Calculations on TlRh₂CaGe (space group I4mm, no. 107) (under an applied pressure of 5 GPa) with r²SCAN+rVV10+SOC yield a DOS within ~0.2 eV of E_F of 0.383 states/eV per atom.
Calculations on purple plague (Al₂Au) (biaxial ε_∥ = -1%, (111) plane) with DFT (r2SCAN) yield a DOS within ~0.2 eV of E_F of 0.291 states/eV per atom, a Fermi velocity averaged over the Fermi surface of 11.12 10⁵ m/s, a strain energy per atom of 2.142 meV per atom and a ⟨σ_∥⟩ (tension positive) of -1.916 GPa.
Calculations on SnNiIn (space group F4̄3m, no. 216) with TM yield a DOS within ~0.2 eV of E_F of 0.344 states/eV per atom and a Fermi velocity averaged over the Fermi surface of 9.893 10⁵ m/s.
With r²SCAN+SOC, we obtain for Ga₂ZrLuLa (space group I4̄m2, no. 119) (under an applied pressure of 8 GPa) a DOS within ~0.2 eV of E_F of 0.907 states/eV per atom.
Calculations on TiSe₂ (space group P4₂/mnm, no. 136) with SCAN+rVV10 yield a DOS within ~0.2 eV of E_F of 0.138 states/eV per atom.
With DFT (LDA), we obtain for Sc3CuGaAl2Ge2 (space group Amm2) a DOS within ~0.2 eV of E_F of 0.509 states/eV per atom.
Calculations on MoNiGe2 (space group P4mm) with DFT (r2SCAN) yield a DOS within ~0.2 eV of E_F of 0.665 states/eV per atom, a Fermi velocity averaged over the Fermi surface of 3.557 10⁵ m/s, a Drude plasma energy ħω_p averaged over directions of 4.388 eV, a ħω_p,ab of 5.155 eV, a c-axis unscreened plasma energy of 2.146 eV and a ρ × λ (directional average) of 10.80 10⁻¹⁶ Ω m².
With DFT (r2SCAN), we obtain for Sn₂VTa (space group I4mm, no. 107) (under an applied pressure of 1 GPa) a DOS within ~0.2 eV of E_F of 0.816 states/eV per atom and a Fermi velocity averaged over the Fermi surface of 3.148 10⁵ m/s.
Calculations on SnAu₂Ba₂ (space group Immm, no. 71) (biaxial ε_∥ = +3%, (100) plane) with DFT-PBEsol yield a DOS within ~0.2 eV of E_F of 0.391 states/eV per atom and a ⟨σ_∥⟩ (tension positive) of 1.706 GPa.
Calculations on BiCoS (space group Pmn2₁, no. 31) with DFT (r2SCAN) yield a DOS within ~0.2 eV of E_F of 0.285 states/eV per atom.
With optB86b-vdW+U, we obtain for Eu₄Sb₂O (space group I4/mmm, no. 139) a DOS within ~0.2 eV of E_F of 0.027 states/eV per atom, a near-E_F spin polarization of 97.79 % and a highest spin moment of any atom of 6.750 Bohr magnetons.
Calculations on PtRu₂Nb (space group P4/mmm, no. 123) with PBEsol+SOC yield a DOS within ~0.2 eV of E_F of 0.813 states/eV per atom and a Fermi velocity averaged over the Fermi surface of 4.357 10⁵ m/s.
With MS0, we obtain for CaCuP (space group P63/mmc) a DOS within ~0.2 eV of E_F of 0.093 states/eV per atom.
Calculations on Cu₂Pt₃Ba (space group P6/mmm, no. 191) with HSEsol yield a DOS within ~0.2 eV of E_F of 0.212 states/eV per atom.
Calculations on Hf3W2 (space group R-3m) with r²SCAN+SOC yield a DOS within ~0.2 eV of E_F of 0.684 states/eV per atom.
With DFT (r2SCAN), we obtain for GaMn (space group P2₁3, no. 198) (under an applied pressure of 10 GPa) a DOS within ~0.2 eV of E_F of 0.472 states/eV per atom, a near-E_F spin polarization of -41.19 % and a highest spin moment of any atom of 3.184 Bohr magnetons.